Simulation summary

Q: What does r²SCAN give for N4 Ti1 W1 Zn2 in P6_3/mmc?
A: The D_calc is 8.24 g/cm3, the cohesive energy of the solid is 5.04 eV atom⁻¹ and the N(E_F) is 0.258 per eV per atom.

Q: What does r²SCAN give for LuZrO3F in Pc?
A: The D_calc is 7.66 g/cm3 and the cohesive energy of the solid is 7.13 eV atom⁻¹.

Task: estimate the r2SCAN+U+rVV10 result for Cr1 F8 Ti1 in P-1.
Answer: D_calc 3.17 g/cm3 and E_hull (compound itself excluded from the hull) 10 meV per atom

Task: estimate the r²SCAN result for Al1 Be1 Ge1 La2 Si1 in P6_3mc.
Answer: D_calc 5.16 g/cm3, E_hull (compound itself excluded from the hull) 7 meV per atom, cohesive energy of the solid 4.68 eV atom⁻¹ and N(E_F) 0.37 per eV per atom

Q: What does r²SCAN give for Ga1 Sn1 V2 in F-43m?
A: The D_calc is 7.29 g/cm3, the E_hull (compound itself excluded from the hull) is 484 meV per atom, the cohesive energy of the solid is 3.59 eV atom⁻¹ and the N(E_F) is 0.76 per eV per atom.

Q: What does r²SCAN give for As3 Ba3 Rh1 in P2_1/m (no spin)?
A: The D_calc is 5.53 g/cm3, the cohesive energy of the solid is 3.87 eV atom⁻¹ and the N(E_F) is 0.616 per eV per atom.

Q: What does r²SCAN give for CaGa2P2 in P63/mmc?
A: The D_calc is 3.83 g/cm3, the E_hull (compound itself excluded from the hull) is -34 meV per atom and the cohesive energy of the solid is 3.72 eV atom⁻¹.
In experiments on it, the density is 3.853 g/cm³ (hexagonal, single crystal, 200 K, X-ray density).

Task: estimate the r2SCAN+rVV10 result for Ge2 S6 Te1 in P2.
Answer: D_calc 3.36 g/cm3, E_hull (compound itself excluded from the hull) 57 meV per atom and cohesive energy of the solid 3.44 eV atom⁻¹

Task: estimate the r²SCAN result for B1 Ba1 Be1 F7 in P2_1.
Answer: D_calc 3.69 g/cm3, E_hull (compound itself excluded from the hull) 34 meV per atom and cohesive energy of the solid 5.42 eV atom⁻¹

Q: What does r2SCAN+rVV10 give for Sc3TiMnP5 in P63/mmc?
A: The D_calc is 3.81 g/cm3, the E_hull (compound itself excluded from the hull) is 30 meV per atom, the cohesive energy of the solid is 5.26 eV atom⁻¹ and the N(E_F) is 0.25 per eV per atom.

Q: What does r2SCAN+rVV10 give for Ag1 Cu1 Se4 Si1 Sr1 in I-4?
A: The D_calc is 5.34 g/cm3, the E_hull (compound itself excluded from the hull) is 20 meV per atom and the cohesive energy of the solid is 3.97 eV atom⁻¹.

Q: What does r²SCAN give for Mn2 Se4 Ti1 in Cmmm?
A: The D_calc is 5.17 g/cm3, the E_hull (compound itself excluded from the hull) is 49 meV per atom and the cohesive energy of the solid is 4.08 eV atom⁻¹.

Q: What does r²SCAN give for Cu2 Mo1 O6 in Pbcn?
A: The D_calc is 5.82 g/cm3, the E_hull (compound itself excluded from the hull) is 122 meV per atom and the cohesive energy of the solid is 4.54 eV atom⁻¹.

Task: estimate the r2SCAN+rVV10 result for C1 Ga1 N3 Zn1 in Pmn2_1.
Answer: D_calc 4.54 g/cm3, E_hull (compound itself excluded from the hull) 48 meV per atom and cohesive energy of the solid 4.77 eV atom⁻¹

Q: What does r2SCAN+U give for FeMoO4 in I41md?
A: The D_calc is 5.47 g/cm3 and the E_hull (compound itself excluded from the hull) is 30 meV per atom.
In experiments on FeMoO4 (β (MnMoO4 type, monoclinic), C2/m), the density is 4.368 g/cm³ (X-ray density).

Q: What does r²SCAN give for ZnGa2Sb2Te in Imm2?
A: The D_calc is 5.53 g/cm3 and the E_hull (compound itself excluded from the hull) is 34 meV per atom.

Q: What does r2SCAN+U give for Co1 Cu2 O5 Sc1 in C2/m?
A: The D_calc is 5.19 g/cm3, the E_hull (compound itself excluded from the hull) is 98 meV per atom and the N(E_F) is 0.29 per eV per atom.

Q: What does r2SCAN+rVV10 give for GeS5 in P1?
A: The D_calc is 2.50 g/cm3 and the cohesive energy of the solid is 3.38 eV atom⁻¹.

Q: What does r²SCAN give for Al2 Hf3 N5 in P6_3/mmc?
A: The D_calc is 9.36 g/cm3, the E_hull (compound itself excluded from the hull) is 382 meV per atom, the cohesive energy of the solid is 6.44 eV atom⁻¹ and the N(E_F) is 0.19 per eV per atom.

Task: estimate the r²SCAN result for Cr1 Si1 Zr1 in P-62m.
Answer: D_calc 5.87 g/cm3, E_hull (compound itself excluded from the hull) 47 meV per atom, cohesive energy of the solid 5.23 eV atom⁻¹ and N(E_F) 0.37 per eV per atom

Task: estimate the r2SCAN+D4 result for Ag2Bi4Se7 in P-3m1.
Answer: D_calc 7.31 g/cm3 and N(E_F) 0.116 per eV per atom

Task: estimate the r²SCAN result for Ba1 Cu2 S3 Sr1 in P2_1.
Answer: D_calc 4.68 g/cm3 and cohesive energy of the solid 4.36 eV atom⁻¹

Q: What does r²SCAN give for CuSc3O6 in C2/m?
A: The D_calc is 4.30 g/cm3, the E_hull (compound itself excluded from the hull) is 33 meV per atom and the cohesive energy of the solid is 6.32 eV atom⁻¹.

Task: estimate the r2SCAN+rVV10 result for Cd1 F1 Na1 O1 in P4/mmm.
Answer: D_calc 5.62 g/cm3, E_hull (compound itself excluded from the hull) 88 meV per atom and cohesive energy of the solid 3.61 eV atom⁻¹